Simulation summary

## hydroxylated m-HfO2(-111) slab with 2.3 singly coordinated and 2.3 bridge-bonded OH groups per nm² of surface, N atom (bonded to 2 C and Hf, and to Hf of the surface) of intact adsorbed HfCp(NMe2)3, coverage 0.76 per nm²
r2SCAN+rVV10 results
shortest N–C bond length: 1.48 Å
distance from N to its farthest bonded C neighbor: 1.49 Å
internuclear distance of the nitrogen-hafnium bond: 2.19 Å
distance from adsorbate N to the bonded surface Hf atom: 2.40 Å
height relative to the topmost heavy atom of the surface before adsorption: 0.9 Å

## hydroxylated α-cristobalite SiO2(101) (single silanols, 4.9 OH/nm²), N atom (in C12H31AlN3; bonded to 2 C and Al) of reacted Al(NEt2)3 (turned into C12H31AlN3 (with H from the slab, on O)), coverage 0.61 per nm²
r2SCAN+rVV10 results
remark: other products may be lower
shortest N–C bond length: 1.45 Å
distance from N to its farthest bonded C neighbor: 1.46 Å
internuclear distance of the nitrogen-aluminum bond: 1.80 Å
height relative to the topmost heavy atom of the surface before adsorption: 2.3 Å

## clean Mo(110), N atom (in C5H15N2Si; bonded to 2 C and Si, and to Mo of the surface) of reacted SiMe2(NMe2)2 (split into C5H15N2Si (on Mo) and CH3 (on Mo)), coverage 0.89 per nm²
r2SCAN+rVV10 results
remark: other products may be lower
shortest N–C bond length: 1.46 Å
distance from N to its farthest bonded C neighbor: 1.47 Å
internuclear distance of the nitrogen-silicon bond: 1.86 Å
distance from adsorbate N to the bonded surface Mo atom: 2.29 Å
height relative to the topmost heavy atom of the surface before adsorption: 2.3 Å